Calculated properties

PBEsol gives AlIn4P3Sb2(11-20) (R3m) (film 4.3 angstroms in thickness) an E_vac − E_VBM of 5.24 eV.
PET-OMat-S (machine-learned potential) gives HfMoN2 (P-6m2) a bulk elastic modulus of 286 GPa.
RPBE predicts that NiCoFe(100) (Imm2) (film 6.2 angstroms in thickness) has a N(E) within ~0.2 eV of E_F of 1.147 states/eV per atom, a near-E_F spin polarization of -75.65 % and a largest local spin magnetic moment μ_spin of 3.032 μB.
PBE+D3(BJ) gives a sheet of InGaSe2 (Cm) (2 layers) an energy of cleavage of 0.32 J m-2.
PW91 predicts that the (100) surface of TaTiSi2 (Cmmm) (5.4 Å film) (remark: doubtful: it includes the strain energy of another functional's geometry) has a γ_surf of 1.95 J m-2.
SevenNet-l3i5 (machine-learned potential) predicts that a F-for-O substitution (next to 3 Mg and 1 Zn) in Zn2MgO3 (P3m1) (site fraction 1/12) has a substitutional energy of -0.10 eV.
PW91 gives MnP-type PtSi(001) (film 6.0 angstroms in thickness) a N(E) within ~0.2 eV of E_F of 0.534 states/eV per atom.
rev-vdW-DF2 predicts that an isolated sheet of Si3H (P-3m1) (2 monolayers) has an electron affinity χ of 3.95 eV.